RPBE ΔSCF on r2SCAN+rVV10 geometries predicts that a surface Ru atom (bonded to 2 H and 9 Ru; level with the adsorbate-free surface's top heavy atom) beside intact adsorbed CF2 on Ru(0001), with a full layer of H in fcc hollows (coverage 0.99 per nm²) (remark: its lab check passed, but had no case like this; at best metastable, as a reacted form is lower; a bond of the surface opens) has a Ru 3d5/2 BE (vs. EF, one-point calibration to experiment) of 279.75 eV and a binding energy offset of the ruthenium 3d5/2 photoemission peak from the substrate's own peak of -0.25 eV.

PBEsol ΔSCF on r2SCAN+rVV10 geometries gives a surface Ru atom (bonded to 6 Al and 4 Ru, and to C of the adsorbate; 0.1 Å above the adsorbate-free surface's top heavy atom) beside intact adsorbed NiCp2 on bare (110) face of RuAl (1.00 nm⁻² coverage) (remark: its lab check passed, but had no case like this; partly dissociated, with a bond stretched by over 18%; its calibration, in a metal, may not carry over) a Ru 3d5/2 BE (vs. EF, one-point calibration to experiment) of 278.79 eV.